First-principles data

r2SCAN meta-GGA run on triclinic Na4H4TeS3 in P1, triclinic finished: heat of formation = -0.6 eV/atom
r2SCAN meta-GGA run on orthorhombic ScMoN3 in Ama2, orthorhombic, +4.5% isotropic strain within the (100) plane (remark: without LO-TO splitting) finished: ω_max(Γ) = 901 1/cm
r2SCAN meta-GGA run on yavapaiite-type BaZrP2O8 finished: heat of formation = -3.1 eV/atom
HSE06 hybrid DFT run on ZnHfN2 in P3m1, at 20 GPa finished: calculated minimum direct energy gap = 4.216 eV
r2SCAN meta-GGA run on hexagonal Eu2PdCuP2 in P-6m2, hexagonal finished: total magnetic moment per atom = 2.3 μB/atom
PET-MAD-S 1.6 (machine-learned potential) run on orthorhombic Ga4NP3 in Pmm2, orthorhombic finished: lowest zone-centre optic mode frequency (negative when imaginary) = 97.38 1/cm
DFT (PBEsol) run on SrPt2Hg3 in P6/mmm, +3.38% shear strain between [0001] and [11-20] finished: mean nearest-neighbour distance = 2.850 angstrom, shortest Hg–neighbor distance in the first coordination shell = 2.731 angstrom, first-shell Hg bond distance (max.) = 2.958 angstrom
r2SCAN+rVV10 run on tetragonal SrNiGaGe2 in I4mm, tetragonal finished: heat of formation = -0.5 eV/atom
HSEsol run on V5NbC2N4 in Amm2 finished: calculated electronic band gap = 0.0 eV
DFT (PBEsol) run on LaPtP in P-6m2 finished: electronic DOS in a window of about ±0.2 eV centered on the Fermi energy = 0.424 states/eV per atom, Fermi-surface average of vF = 3.265 10⁵ m/s, Hill shear modulus = 48.20 GPa, Young's modulus (Voigt–Reuss–Hill average) = 128.2 GPa, stiffness matrix element C11 = 220.3 GPa, stiffness matrix element C12 = 135.4 GPa
r2SCAN meta-GGA run on triclinic Mg4Zn3HgAs4 in P1, triclinic (remark: without LO-TO splitting) finished: ω_max(Γ) = 283 1/cm
DFT (PBEsol) run on LiIrBi2O6 in R3, -3.6% biaxial strain in the (11-20) plane (remark: without LO-TO splitting) finished: ω_max(Γ) = 648 1/cm
DFT (PBEsol) run on monoclinic La3YPd4O10 in Pm, monoclinic finished: static dielectric constant ε0 = 19
DFT (PBEsol) run on monoclinic Cs3RbCu2AsP in Pm, monoclinic finished: bulk modulus K = 20 GPa
MS-B86bl run on tetragonal MgZn2O3 in I4/mmm, tetragonal, +1.6% isotropic strain within the (001) plane finished: mean atomic volume = 10 Å^3/atom
r2SCAN meta-GGA run on tetragonal CuHg2BS4 in I-4, tetragonal finished: lowest zone-centre optic mode frequency (negative when imaginary) = 34.89 1/cm
DFT (PBEsol) run on YScGa in P4/nmm, on the lattice of YScSn finished: electronic DOS in a window of about ±0.2 eV centered on the Fermi energy = 1.556 states/eV per atom, polarization-averaged intraband plasma energy = 2.206 eV, bare in-plane plasma frequency ωp,ab = 2.348 eV, ħω_p,c = 1.891 eV, product of resistivity and electron mean free path, averaged over directions = 19.95 10⁻¹⁶ Ω m², basal-plane ρλ = 17.79 10⁻¹⁶ Ω m²
r2SCAN meta-GGA run on rhombohedral Na2CoSnI6 in R3, rhombohedral finished: calculated electronic band gap = 0.9 eV
HSE06+D3(BJ) run on NbSeS in Pm finished: mean atomic volume = 19 Å^3/atom
TASK run on orthorhombic Mg4S2SeTe in Amm2, orthorhombic finished: directionally averaged hole effective mass (harmonic mean) = 0.611 mₑ
r2SCAN meta-GGA run on rhombohedral TlTaF6 in R-3, rhombohedral finished: heat of formation = -3.2 eV/atom
v2-sregTM run on tetragonal In5GaS8 in I-4, tetragonal finished: calculated electronic band gap = 0.0 eV
r2SCAN meta-GGA run on trigonal LiZrSe2 in P-3m1, trigonal, uniaxial ε_[0001] = +1.5%, ε⊥ = 0 finished: electronic DOS in a window of about ±0.2 eV centered on the Fermi energy = 0.408 states/eV per atom, Fermi-surface average of vF = 5.128 10⁵ m/s, E_strain = 1.316 meV atom⁻¹, applied uniaxial stress (σ > 0 for tension) = 1.357 GPa
DFT (PBEsol) run on cubic Fr2KScI6 in Fm-3m, cubic finished: Hill shear modulus = 4.01 GPa, Young's modulus (Voigt–Reuss–Hill average) = 10.88 GPa, stiffness matrix element C11 = 29.95 GPa, stiffness matrix element C12 = 4.13 GPa, stiffness matrix element C44 = 1.32 GPa